First-principles data

DD-RSH-CAM run on orthorhombic antimony selenide [Pnma], Ba_Sb, 4c site, 6-fold coordinated by selenium, average site–Se distance 2.95 Å finished: r_min(Ba–Se), charge state q = +1 = 3.15 Å, magnitude of the Ba displacement from its lattice site for defect charge +1 = 0.73 Å, r_min(Ba–Se), charge state q = -1 = 3.16 Å, magnitude of the Ba displacement from its lattice site for defect charge -1 = 0.51 Å
DFT-HSE06 run on ordered Mg0.5Zn0.5Se [P-4m2], Ba_Mg, ordered alloy (remark: this charge state isn't settled) finished: r_min(Ba–Se), charge state q = +1 = 2.94 Å, magnitude of the Ba displacement from its lattice site for defect charge +1 = 0.82 Å, r_min(Ba–Se), charge state q = 0 = 2.99 Å, magnitude of the Ba displacement from its lattice site for defect charge 0 = 0.03 Å